Task: estimate the r2SCAN shifted to the HSE06 gap result for monoclinic CsMgO₄V (P2₁/m).
Answer: index of refraction along b at a wavelength of 589 nm 1.66, refractive index na at 589 nm 1.72 and refractive index along c* at a wavelength of 589 nm 1.76

Task: estimate the r2SCAN+rVV10 shifted to the HSE06 gap result for rhombohedral HgPbS₂ (R3̄m).
Answer: refractive index perpendicular to the c axis at 589 nm 2.61 and refractive index n in the crystallographic c direction at λ = 589 nm 3.23

Task: estimate the r2SCAN+U shifted to the HSE06 gap result for tetragonal F₅Li₅NiO (P4/mmm).
Answer: refractive index perpendicular to the c axis at 589 nm 1.59 and refractive index n in the crystallographic c direction at λ = 589 nm 1.49

Q: What does r2SCAN shifted to the HSE06 gap with spin–orbit coupling give for orthorhombic Ba₂Bi₂Sr (Ibam)?
A: The refractive index na at 589 nm is 3.67, the index of refraction along b at a wavelength of 589 nm is 3.15 and the refractive index n in the crystallographic c direction at λ = 589 nm is 3.19.

Task: estimate the r2SCAN shifted to the HSE06 gap result for EuLuCuS3 (Cmcm).
Answer: refractive index na at 589 nm 2.53, index of refraction along b at a wavelength of 589 nm 2.52 and refractive index n in the crystallographic c direction at λ = 589 nm 2.55

Q: What does r2SCAN+rVV10 shifted to the HSE06 gap give for TlBa3US6 (R-3c)?
A: The refractive index perpendicular to the c axis at 589 nm is 2.56 and the refractive index n in the crystallographic c direction at λ = 589 nm is 2.64.

Task: estimate the r2SCAN shifted to the HSE06 gap result for beta-Li₂O₃Ti (C2/c).
Answer: refractive index along c* at a wavelength of 589 nm 2.02, refractive index na at 589 nm 2.15 and index of refraction along b at a wavelength of 589 nm 2.16

Q: What does r2SCAN+U shifted to the HSE06 gap give for hexagonal Mo₃Ni₂O₈ (P6₃mc)?
A: The refractive index perpendicular to the c axis at 589 nm is 3.01 and the refractive index n in the crystallographic c direction at λ = 589 nm is 2.41.